Simulation summary

AuZr<sub>2</sub>O<sub>2</sub> (gold zirconium oxide) in I4/mmm was studied in r2SCAN, where its reflectivity (450 nm) equals 18 %, its reflectivity (550 nm) equals 42 %, its reflectivity (633 nm) equals 50 % and its reflectivity (650 nm) equals 52 %.

Within r2SCAN, intermetallic La<sub>3</sub>Mg<sub>2</sub>In<sub>3</sub> in Immm is found to have a mean atoms-in-molecules (AIM) charge on La of 1.00 e, a mean atoms-in-molecules (AIM) charge on Mg of 1.03 e and a mean atoms-in-molecules (AIM) charge on In of -1.69 e.

Within r2SCAN, intermetallic GdAu<sub>2</sub>In in Fm-3m is found to have an unscreened free-carrier plasma energy ħω_p of 5.71 eV, a first (lowest) plasmon energy of 12.28 eV, a plasmonic figure of merit −ε′/ε″ at 633 nm of 0.87, a solar energy absorption of an opaque layer of 30 %, a light transmittance τ<sub>v</sub> of a 10 nm layer of 35 % and an average interband dielectric loss factor ε″ over the 800–2500 nm band of 43.

Within r2SCAN+rVV10, Y<sub>4</sub>OsCl<sub>4</sub> (yttrium osmium chloride) in C2/c is found to have a hole effective mass along [001] of 0.76 mₑ, a m<sub>h</sub>* along b of 8.4 mₑ and a hole effective mass along a of 8.6 mₑ.